DFT results

According to r²SCAN, a C dangling bond (backed by three Si) with added H near the interface of nitrided SiO2 on the polar faces of 4H-SiC (1.0 Å into the 4H-SiC from interface 2, the C face, (000-1), of 4H-SiC against nitrided SiO2) (remark: one site in one model; shallow levels aren't counted; a lower structure may be missing) has a most stable charge state from the VBM to the CBM of 4H-SiC of 0.00 e.